DFT results

We ran PBEsol on rhombohedral VCrO2 (space group R-3m) (in the unit cell of VMoO2) and found that its calculated band-gap energy is 0.00 eV.
We ran GLLB-SC on tetragonal ordered HfSn0.5Ge0.5O4 (space group I-4m2) and found that its calculated band-gap energy is 5.87 eV.
We ran HSE06 on Cs3ScF6 (space group Fm-3m) (on the lattice of Cs3TbF6) and found that its calculated band-gap energy is 7.97 eV.
When monoclinic ordered Ge0.875Si0.125 (space group Cm) is calculated with rSCAN, the calculated band-gap energy is 0.52 eV.
We ran HSE06 on orthorhombic Ir6CdAl5 (space group Cmmm) and found that its calculated band-gap energy is 0.00 eV.
We ran DD-r2SCANH on monoclinic CdI3 (space group C2) (+1.6% equibiaxial strain in (100)) and found that its calculated band-gap energy is 3.53 eV.
We ran HSE06 on SnSi5C2 (space group Pmm2) and found that its calculated band-gap energy is 0.00 eV.
When tetragonal Nb3Ga2 (space group P4/mbm) is calculated with r2SCAN, the calculated band-gap energy is 0.00 eV.
When As4Se5 (space group P21/m) is calculated with rev-vdW-DF2, the calculated band-gap energy is 0.86 eV.
When monoclinic ordered ZrSe0.5Te0.25S1.25 (space group Cm) is calculated with evGW0@r2SCAN, the calculated band-gap energy is 1.11 eV.
We ran HISS on YAlSi2 (space group P-3m1) and found that its calculated band-gap energy is 0.00 eV.
We ran HSE06 on Ta3CrAl2C2 (space group P3m1) (+3% biaxial strain in the (0001) plane, other dimensions held) and found that its calculated band-gap energy is 0.00 eV.
We ran HSE06 on cubic Mn4FeRu3Ni4Ga4 (space group P-43m) (uniaxially strained by +1.5% along [111], zero transverse strain) and found that its calculated band-gap energy is 0.00 eV.
When rhombohedral Hf2V3Rh (space group R-3m) (-1% equibiaxial strain in (0001)) is calculated with vdW-DF2, the calculated band-gap energy is 0.00 eV.
We ran HSE06 on orthorhombic Rb2Li2ZrSe4 (space group C222) and found that its calculated band-gap energy is 3.35 eV.
When KNaBa2Br6 (space group R3) is calculated with HSE06, the calculated band-gap energy is 5.71 eV.